Computed values

| Compound | Theory | Remark | Barrier height from the adsorbed reactant to the transition state [eV] |
|---|---|---|---|
| reaction Mo(CH2CHCH2)Cp(CO)* → Mo(CH2CHCH2)(Cp)* + CO* on Mo(111) | r²SCAN+rVV10//rev-vdW-DF2 | the same calculation in rev-vdW-DF2 missed its lab check | 0.01 |